Computed values

* ZrIrCo<sub>4</sub> in F-43m, no. 216, uniaxial [001] strain of +0.5%: PBEsol crystallographic density D<sub>x</sub> 11.52 g/cm³, mean NN distance 2.485 Å, d<sub>min</sub>(Ir–first shell) 2.767 Å, maximum distance from Ir to its first-shell neighbors 2.897 Å, mean transverse normal strain -0.167 %
* Cu<sub>4</sub>P<sub>2</sub>BrCl in I-4, no. 82: r²SCAN crystallographic density D<sub>x</sub> 4.657 g/cm³, mean NN distance 2.269 Å, unit cell dimension a 5.598 Å, lattice constant c 9.818 Å, average nearest-neighbor distance at the 2-coordinate Cu site 2.204 Å
* NbW3Se7Te in P3m1, +3% uniaxial strain along [1-100], other dimensions held: r2SCAN+D3(BJ) mean NN distance 2.566 Å, d<sub>min</sub>(Nb–first shell) 2.557 Å, maximum distance from Nb to its first-shell neighbors 2.783 Å
* montroydite (HgO) in Pnma, -2.4% uniaxial strain along [010]: MACE-MPA-0+D3(BJ) (machine-learned potential) strain energy 1.704 meV/atom, tension-positive uniaxial stress -1.373 GPa
* GeCO<sub>4</sub> in I-4, no. 82: r²SCAN Voigt–Reuss–Hill shear modulus 40.44 GPa, polycrystalline Young's modulus (Hill) 100.7 GPa, single-crystal elastic constant C11 123.4 GPa, single-crystal elastic constant C12 7.63 GPa, single-crystal elastic constant C13 58.36 GPa
* C16H8Br2As2O2 in P21/c: rVV10 (remark: doubtful: the cells may differ in a second way, such as a distortion that only some of them made, so their differences needn't come from the stated change) harmonic mean of the directional hole effective masses 0.755 m_e, Voigt–Reuss–Hill shear modulus 6.71 GPa, polycrystalline Young's modulus (Hill) 17.66 GPa
* C4H12F4O2Se2Sn2 in P-1, at 2 GPa: DD-r2SCANH calculated bandgap energy 6.02 eV
* CaMg2Hf9O3 in P-3m1: r²SCAN atomic volume 18.1 A^3/atom